First-principles data

According to rev-vdW-DF2, cyclo[C(CHCH3)CHCHCHCHCH] adsorbed on Mo(110) has an adsorbate net charge from Bader charge analysis of -1.26 e, an adsorbate-induced work function change, one adsorbate per 1.12 nm² of -0.91 eV and a highest-frequency harmonic mode of the adsorbate of 3072 1/cm. According to rev-vdW-DF2, SiH2N(C(CH3)(NCH3))(CH3) adsorbed at the (10-11) facet of Ru (remark: some starts fell apart, so it may be short-lived) has an adsorbate net charge from Bader charge analysis of -0.25 e, an adsorbate-induced work function change, one adsorbate per 0.93 nm² of -1.06 eV and a highest-frequency harmonic mode of the adsorbate of 3014 1/cm. At the r²SCAN+rVV10 level, TiF4 on α-cristobalite SiO2(101) with 2.4 trimethylsiloxy and 2.4 OH groups per nm² (coverage 0.61 per nm², intact) (remark: distant slab atoms move, so it may depend on the cell's size; one of several forms of this termination) shows a Q_Bader(adsorbate), net of -0.08 e and an E_vac(after adsorption) − E_vac(before adsorption) of 0.34 eV.